cubic LaAu$_{3}$B in Pm-3m; DFT-PBEsol; bulk modulus B: 127 GPa